Calculations on the recoil ejection of O from the surface of bare α-quartz SiO2(0001), closed by siloxane bridges (kick 25° from the outward normal at a random open azimuth to the O atom, which has 2 O-Si bonds to the surface and is outermost, 1.44 nm² cell at 0 K, one trajectory after a recoil of 11.57 eV) with r2SCAN molecular dynamics yield an attractive force drawing O back to the surface after 5.47 fs of 6.67 eV/Å, an attractive force drawing O back to the surface after 11.01 fs of 7.40 eV/Å, an attractive force drawing O back to the surface after 20.35 fs of 1.61 eV/Å, an attractive force drawing O back to the surface after 33.13 fs of 0.67 eV/Å, an attractive force drawing O back to the surface after 50.49 fs of 0.02 eV/Å and an attractive force drawing O back to the surface after 66.17 fs of 0.09 eV/Å.